DFT results

When a Zn atom (neighbours O at 1.90, 2.04 and 2.12 Å; H at 1.66 Å; nearest metal Ga at 2.79 Å; 1.66 Å from the defect) at an O vacancy holding one H (charge +1; as H on metal; the missing O was bonded to 1 In and 3 Zn; nearest metals Zn at 1.9 Å, Zn at 1.9 Å, Zn at 2.3 Å, In at 2.4 Å and Ga at 3.6 Å) in amorphous InGaZnO4 (cooled at 270 K/ps) is calculated with LAK on r²SCAN geometries (remark: such values missed their lab check; a learned potential made the glass; the sign means little, as η is near 1), the zinc-67 quadrupolar coupling C_Q is -25.7 MHz and the electric field gradient asymmetry parameter is 0.92.